Simulation summary

Q: What does DFT (LDA) give for perovskite SrTiO3 with 1 La for Sr and 1 Al for Ti in 4 formula units (lowest arrangement found, stress-free) (remark: not checked against measurements)?
A: The ΔEf w.r.t. 0.75 SrTiO₃ + 0.25 LaAlO₃ (both perovskite) is 22.8 meV per formula unit.

Q: What does RPBE on rescaled PBEsol geometries give for the tin impurity atom on the (110) facet of Mo in Im3̄m, #229 ((5 4 1̄) vicinal without reconstruction, 11.5 Å wide terraces separated by steps running along [11̄1], Sn–Sn spacing 8.1 Å parallel to the steps, with respect to Sn replacing an outermost-layer Mo atom midway between steps) (remark: not checked against measurements)?
A: The site energy for substitution of a step-edge Mo atom is -0.21 eV, the E_site (solute replacing top-layer Mo at the step foot) is 1.28 eV, the site energy as a step-attached adatom (extra Mo atom referenced to the bulk) is -0.07 eV and the E_site (solute adatom on the terrace, μ_Mo = E_bulk per atom) is 0.62 eV.

Task: estimate the ωB97X-D3(BJ) result for gaseous Si(NH2)(NMe2)3⁺ (doublet, cation of: aminotris(dimethylamino)silane).
Answer: zero-point vibrational energy (ZPVE) 7.525 eV

Q: What does rev-vdW-DF2 give for the band of the symmetric Si-C stretch of CH3 bonded to Si (mixed with the motion of the slab's own bonds; one mode per cell) at the reacting site after the step O-H* + SiMe3(OEt) → O-SiMe3* + EtOH on amorphous SiO₂ surface carrying 4.1 × 10¹⁴ OH/cm² (computational cell 1.5 nm² in area) (remark: one small patch, and a learned potential made the glass; the product may have lower forms)?
A: The mean internuclear distance r of the bonds taking part in the stretch is 1.867 Å.

Q: What does rev-vdW-DF2 give for SiH₂F/Ti₅Si₃(0001) with mixed Si/Ti termination (remark: this method missed its lab check; the program warned about an electronic state)?
A: The ΔEf (vs. HF(g), SiH₄(g), H₂(g)) is -3.25 eV.

Task: estimate the LAK on r²SCAN geometries result for an O vacancy (charge +1) in non-crystalline In-Zn oxide of metal composition In:Zn = 1:5 (remark: not checked against measurements; a learned potential made the glass; such forms are almost never the stable ones; most sites may ionize in a larger cell).
Answer: average overall EPR linewidth (standard deviation) from In, Ga and H hyperfine interactions for 11 sites 110.8 mT, rms width of the whole ESR spectrum from In, Ga and H hyperfine splittings (smallest of 11 sites) 2.5 mT, highest root-mean-square width of the overall ESR hyperfine envelope from In, Ga and H nuclei among 11 sites 415.9 mT and standard deviation (1σ) across 11 sites of the overall rms ESR linewidth from In, Ga and H hyperfine coupling 139.5 mT

Task: estimate the transition-state theory on optB88-vdW//r²SCAN+rVV10 (no better than guessing on published processes) result for the initial uptake of bis(ethylcyclopentadienyl)ruthenium after the inhibitor ethanol (100 Pa; a full layer wherever it stays) on bare Mo(110) surface versus a methylated amorphous SiO₂ surface used to model SiOCH, with 2.8 Si-CH₃ and 1.4 OH per nm² (precursor gas at 10 Pa) (remark: r2SCAN+rVV10 missed its lab check on sticking probabilities; first steps on ideal surfaces, not a film's selectivity; one patch of a glass that a learned potential made; the slab may have a lower form; this approach missed its lab check on selectivity; uptake on Mo(110) is rough; uptake on SiOCH is rough).
Answer: log10 uptake rate on Mo(110) minus log10 uptake rate on SiOCH at 250 °C 4.9 and log10 uptake rate on Mo(110) minus log10 uptake rate on SiOCH at 350 °C 3.3

Task: estimate the DFT-HSE06 result for interstitial C in C in Fd-3m (charge -1, spin 1/2, about C2v symmetry, nucleus: C with 4 C at 1.41 to 1.58 Å, 1.41 Å from the atom with the most spin, mean of 2 alike).
Answer: carbon-13 contact hyperfine coupling -24.9 MHz, dipolar part of the ¹³C hyperfine interaction, (A∥ − A_iso)/2 -1.26 MHz, spin density integrated over the atom's Voronoi cell -0.002 electrons, integrated s spin density inside the atomic PAW sphere -0.004 electrons and integrated p spin density inside the atomic PAW sphere -0.018 electrons

Task: estimate the PBE0-D3(BJ)//ωB97X-D3(BJ) result for the reactant complex of the gas-phase reaction HfCp2Cl2 + SiH3OH → Hf(OSiH3)Cp2Cl + HCl (singlet; second reactant: a molecular model of a lone silanol, in its smallest model; surface modeled: silica) (remark: not checked against measurements).
Answer: 298 K enthalpy referenced to the isolated reactants -29.4 kJ mol⁻¹

Q: What does PBEsol + Landauer transport give for the Σ13 (31-40)[0001] symmetric tilt grain boundary in hcp Ti (remark: the same calculation in r2SCAN missed its lab check; a lower structure may exist; its magnetic state is unsure)?
A: The spin-up resistance-area product is 4.56 fΩ m² and the spin-down areal resistance is 4.56 fΩ m².

Task: estimate the HSE06 on r²SCAN geometries result for a Ga atom (bonded to 4 O and 1 H; to 4 O without the defect; 1.88 Å from the defect) at interstitial H (charge -1; as H on metal; nearest metals In at 1.8 Å, Ga at 1.9 Å, Ga at 2.5 Å, Ga at 2.8 Å and In at 3.8 Å) in amorphous InGaZnO₄ generated with a cooling rate of 3 K/ps (remark: such values missed their lab check; a learned potential made the glass; usually not the lowest form at this charge; includes a lasting rearrangement of the glass).
Answer: NQCC C_Q for Ga-71 4.7 MHz

Task: estimate the r²SCAN+rVV10 result for the reaction OH* + BuSH → SBu* + H2O (BuSH = butanethiol) on β-Si3N4(0001) with 6.0 OH and 6.0 NH per nm² (1.50 nm² cell) (remark: the slab has a lower form).
Answer: Si-S distance of the bond formed in the reaction, in the product geometry 2.14 Å